Calculated properties

WCrP2 [Pmc21]; r2SCAN; cell volume per atom 13.7 A^3/atom